HISS gives an O vacancy with added 2 H near the interface of monoclinic HfO2(001) on amorphous SiO2 (0.5 Å into the monoclinic HfO2 from interface 2) (remark: one site in one model; shallow levels aren't counted; the passivant doesn't stay bonded at the defect; a nearby site is lower; a lower state of another sort isn't counted; includes a wider rearrangement of the stack) a thermodynamically stable charge state at E_F = E_VBM of monoclinic HfO2 of 4 e and a q_stable (E_F at CBM of m-HfO2) of 0.00 e.